orthorhombic Co1 Mn6 Os1 (Cmmm), (310) surface plane by DFT-r2SCAN -> surface energy 2.2 J/m²
orthorhombic Au2 Sn1 Sr2 (Immm) by r2SCAN+rVV10 -> formation energy -0.8 eV per atom